According to PBEsol, a neutral Si antisite on the Fe site in monoclinic MnFeSi2 (space group P21) (supercell of 32 atoms) has a density of states N(E) averaged over approximately EF ± 0.4 eV of 0.761 states/eV per atom, a spin polarization near EF of -12.92 %, a total magnetic moment per cell of 5.354 μB and a maximum spin magnetic moment on a single atom of 0.839 μB.
At the r2SCAN level, tetragonal Zr4TaNbSi4 (space group P4/m) shows a density of states N(E) averaged over approximately EF ± 0.4 eV of 0.444 states/eV per atom, a polycrystalline shear modulus in the Voigt-Reuss-Hill approximation of 113.3 GPa, a VRH Young's modulus of 275.6 GPa, a ΔE_mix vs. P4/mbm Zr2TaSi2 and P4/mbm Zr2NbSi2 of -0.027 meV atom⁻¹, a Poisson's ratio (Voigt–Reuss–Hill average) of 0.216 and a polycrystalline P-wave velocity of 6.661 km/s.
At the HSE06 level, the (11-20) surface plane of rhombohedral iridium(III) fluoride (space group R-3c) (4.9 Å thick film) shows a CBM depth below vacuum of 5.43 eV.
According to PBEsol, the (100) surface plane of monoclinic LaAg5Zn7 (space group C2) (4.6 Å thick film) has a surface energy of 1.18 J/m^2.
According to PBEsol, the (110) surface plane of cubic TiNiCuAl (space group F-43m) (8.3 Å thick film) has a workfunction of 4.37 eV.
At the EAM (force field) level, Ti3Co2Cu (space group P-3m1) (remark: without LO-TO splitting) shows a highest Γ-point phonon frequency of 270 cm-1.
According to r2SCAN, the (11-20) surface plane of hexagonal HfZrAsP (space group P-6m2) (3.7 Å thick film) has an avg. NN distance rNN of 2.546 Å, a vertical distance between the film's topmost and bottommost nuclei of 2.712 Å and a closest atom–atom distance of 2.504 Å.
According to r2SCAN, hexagonal Zr3Pd2NiAl3 (space group P-62m) has a density ρ of 6.768 g/cc, an avg. NN distance rNN of 2.637 Å, a lattice parameter a of 7.082 Å, a c-axis lattice parameter of 3.537 Å and an average distance between Pd and its 9 nearest neighbours of 2.779 Å.